At the r²SCAN+rVV10 level, HgCs2O2 in #139 shows a calculated density of 6.04 g/cm^3, an energy relative to competing phases of -221 meV/atom and an atomisation energy per atom of 2.80 eV atom⁻¹.
According to Boltzmann equation in r²SCAN, with Y's mass set to 165, YPrO2Te in #129 (temperature: 300, mass of: Y, mass: 165.0) has an off-diagonal share of the phonon thermal conductivity at 300 K from r2SCAN Boltzmann transport with one atomic species assigned a different mass of 4 %, a relative weight of four-phonon processes in the scattering of heat-conducting phonons at 300 K after changing the mass of one atomic species (r2SCAN Boltzmann transport) of 11 % and a phonon mean free path at 50% cumulative lattice thermal conductivity at 300 K (BTE, r2SCAN, one element's mass changed) of 6.1 nm.